Calculated properties

a Ga vacancy with added 2 H near the interface of Al2SiO5 on GaN(0001) (3.5 Å into the GaN from interface 1, the Ga face, (0001), of GaN against Al2SiO5) was studied in DFT-r2SCAN (remark: one site in one model; one charge is only metastable; includes a wider rearrangement of the stack; an unsure charge correction; the same calculation in HSE06 missed its lab check), where its E(+5/+4) − EV, with EV of GaN equals -0.34 eV.

a near-interface Ga vacancy, SiO2 on the polar faces of GaN (1.2 Å into the GaN from interface 2, the N face, (000-1), of GaN against SiO2, at a site bonded to 4 N) was studied in DFT-HSE06 (remark: one site in one model; a metastable level; the defect moves or rebonds away from this site; this method missed its lab check), where its E(-1/-2) − EV, with EV of GaN equals 1.80 eV, its (-1/-2) charge transition level below the CBM of GaN equals 1.41 eV, its defect level (-1/-2) above EV of a-SiO2 equals 2.86 eV and its separation between the amorphous SiO2 conduction-band edge and the -1/-2 trap level, EC − Et equals 4.61 eV.